Simulation summary

formula & space group & theory & result \\
\hline
LaV2Al20 & Fd-3m, #227 & r²SCAN & plasma frequency ωp 2.79 eV; vF,rms 4.11 ×10⁵ m/s; figure of merit ρ0λ 28.3 ×10⁻¹⁶ Ω m² \\
Pr2Co2I & P63/mmc, #194 & r2SCAN+rVV10 & plasma frequency ωp 2.20 eV; vF,rms 2.99 ×10⁵ m/s; figure of merit ρ0λ 34.6 ×10⁻¹⁶ Ω m²; minimum plasma energy ħω_p 1.58 eV; maximum plasma frequency 2.45 eV; figure of merit ρλ along the optimal transport axis 29.1 ×10⁻¹⁶ Ω m² \\
LaZrIr2Al & I-4m2, #119 & r²SCAN & plasma frequency ωp 3.50 eV; vF,rms 3.67 ×10⁵ m/s; figure of merit ρ0λ 16.1 ×10⁻¹⁶ Ω m²; minimum plasma energy ħω_p 2.85 eV; maximum plasma frequency 3.78 eV; figure of merit ρλ along the optimal transport axis 13.8 ×10⁻¹⁶ Ω m² \\
Ti3Al5 & Cmmm, #65 & r²SCAN & plasma frequency ωp 3.81 eV; vF,rms 4.04 ×10⁵ m/s; figure of merit ρ0λ 15.1 ×10⁻¹⁶ Ω m²; minimum plasma energy ħω_p 3.73 eV; maximum plasma frequency 3.94 eV; figure of merit ρλ along the optimal transport axis 14.3 ×10⁻¹⁶ Ω m² \\
Nb4AuSnC2 & P-6m2, #187 & r²SCAN & plasma frequency ωp 3.69 eV; vF,rms 4.17 ×10⁵ m/s; figure of merit ρ0λ 16.2 ×10⁻¹⁶ Ω m²; minimum plasma energy ħω_p 1.48 eV; maximum plasma frequency 4.40 eV; figure of merit ρλ along the optimal transport axis 11.5 ×10⁻¹⁶ Ω m² \\
WNi4Ru & Cmmm, #65 & r²SCAN & plasma frequency ωp 4.45 eV; vF,rms 3.12 ×10⁵ m/s; figure of merit ρ0λ 8.57 ×10⁻¹⁶ Ω m²; minimum plasma energy ħω_p 4.01 eV; maximum plasma frequency 4.85 eV; figure of merit ρλ along the optimal transport axis 7.17 ×10⁻¹⁶ Ω m² \\
LaPtIn4 & Cmcm, #63 & r²SCAN & plasma frequency ωp 4.32 eV; vF,rms 7.31 ×10⁵ m/s; figure of merit ρ0λ 20.5 ×10⁻¹⁶ Ω m²; minimum plasma energy ħω_p 3.41 eV; maximum plasma frequency 4.83 eV; figure of merit ρλ along the optimal transport axis 17.2 ×10⁻¹⁶ Ω m² \\
Sn6AsTe3Se2 & C2/m, #12 & r2SCAN+rVV10 & plasma frequency ωp 3.81 eV; vF,rms 7.44 ×10⁵ m/s; figure of merit ρ0λ 26.8 ×10⁻¹⁶ Ω m²; minimum plasma energy ħω_p 3.61 eV; maximum plasma frequency 4.05 eV; figure of merit ρλ along the optimal transport axis 23.8 ×10⁻¹⁶ Ω m² \\
Sc4NiPd2Zn & R-3m & r²SCAN & plasma frequency ωp 5.09 eV; vF,rms 4.84 ×10⁵ m/s; figure of merit ρ0λ 9.71 ×10⁻¹⁶ Ω m²; minimum plasma energy ħω_p 4.90 eV; maximum plasma frequency 5.18 eV; figure of merit ρλ along the optimal transport axis 9.33 ×10⁻¹⁶ Ω m² \\
Pt3Cu12Au & P4/mmm, #123 & r²SCAN & plasma frequency ωp 6.16 eV; vF,rms 7.94 ×10⁵ m/s; figure of merit ρ0λ 11.0 ×10⁻¹⁶ Ω m²; minimum plasma energy ħω_p 5.99 eV; maximum plasma frequency 6.24 eV; figure of merit ρλ along the optimal transport axis 10.7 ×10⁻¹⁶ Ω m² \\
AlZr4N3 & P63/mmc, #194 & r²SCAN & plasma frequency ωp 2.55 eV; vF,rms 3.66 ×10⁵ m/s; figure of merit ρ0λ 29.8 ×10⁻¹⁶ Ω m²; minimum plasma energy ħω_p 2.53 eV; maximum plasma frequency 2.59 eV; figure of merit ρλ along the optimal transport axis 29.5 ×10⁻¹⁶ Ω m² \\
CrAl3 & I4/mmm, #139 & r²SCAN & plasma frequency ωp 4.36 eV; vF,rms 6.46 ×10⁵ m/s; figure of merit ρ0λ 17.2 ×10⁻¹⁶ Ω m²; minimum plasma energy ħω_p 3.18 eV; maximum plasma frequency 4.85 eV; figure of merit ρλ along the optimal transport axis 14.1 ×10⁻¹⁶ Ω m² \\
Zr6In2Al & P-62m & r²SCAN & plasma frequency ωp 3.59 eV; vF,rms 3.45 ×10⁵ m/s; figure of merit ρ0λ 13.9 ×10⁻¹⁶ Ω m²; minimum plasma energy ħω_p 1.66 eV; maximum plasma frequency 5.76 eV; figure of merit ρλ along the optimal transport axis 5.71 ×10⁻¹⁶ Ω m² \\
DyAuAl & Pnma, #62 & r²SCAN & plasma frequency ωp 3.52 eV; vF,rms 4.36 ×10⁵ m/s; figure of merit ρ0λ 18.7 ×10⁻¹⁶ Ω m²; minimum plasma energy ħω_p 2.67 eV; maximum plasma frequency 4.56 eV; figure of merit ρλ along the optimal transport axis 10.9 ×10⁻¹⁶ Ω m² \\
Hf3Mn2Al & P4/mmm & r²SCAN & plasma frequency ωp 3.34 eV; vF,rms 3.77 ×10⁵ m/s; figure of merit ρ0λ 19.5 ×10⁻¹⁶ Ω m²; minimum plasma energy ħω_p 2.34 eV; maximum plasma frequency 3.74 eV; figure of merit ρλ along the optimal transport axis 15.4 ×10⁻¹⁶ Ω m² \\
Mg2CoNiAs2 & Ibam, #72 & r²SCAN & plasma frequency ωp 2.48 eV; vF,rms 2.76 ×10⁵ m/s; figure of merit ρ0λ 24.1 ×10⁻¹⁶ Ω m²; minimum plasma energy ħω_p 2.02 eV; maximum plasma frequency 2.86 eV; figure of merit ρλ along the optimal transport axis 18.2 ×10⁻¹⁶ Ω m² \\